First-principles data

AlCl3/a-SiO2 with 4.1 surface Si-CH3 groups per nm², molecular adsorption, coverage 0.69 nm⁻² by RPA@PBEsol//r²SCAN+rVV10 (remark: not checked against measurements; one small patch, and a learned potential made the glass; counts from the monomer, though the vapour can be largely dimers) -> adsorption energy, defined as E(adsorbate/surface) − E(surface) − E(free adsorbate) -1.14 eV
atomic O adsorbed on chlorinated monoclinic HfO2(-111), with 2.3 terminal Cl and 6.9 bridging Cl per nm², coverage of 0.76 nm⁻² by RPBE-D3//r²SCAN+rVV10 (remark: not checked against measurements; a bond of the surface opens) -> adsorption energy, defined as E(adsorbate/surface) − E(surface) − E(free adsorbate) -4.50 eV, adsorption energy with respect to 1/2 O2(g) -1.61 eV